Task: estimate the HSE06 result for a Ga monovacancy in GaAs (charge 0, spin 3/2, about C3v symmetry, nucleus: As with 4 Ga at 2.45 to 2.47 Å, 7.96 Å from the atom with the most spin, mean of 3 alike) (remark: the isotropic part lacks core polarization; in a test radical the isotropic part was over 25% off the all-electron value).
Answer: ⁷⁵As isotropic hfcc 7.50 MHz and ⁷⁵As anisotropic hyperfine constant b (A∥ = a + 2b) 4.83 MHz

Task: estimate the HSE06 result for the complex formed by Si-site As and an O self-interstitial in α-quartz SiO<sub>2</sub> (charge 0, spin 1/2, about C1 symmetry, nucleus: As with 5 O at 1.71 to 1.78 Å, part of the defect, 1.72 Å from the atom with the most spin) (remark: the isotropic part lacks core polarization; in a test radical the isotropic part was over 25% off the all-electron value).
Answer: ⁷⁵As isotropic hfcc -148 MHz and ⁷⁵As anisotropic hyperfine constant b (A∥ = a + 2b) -3.00 MHz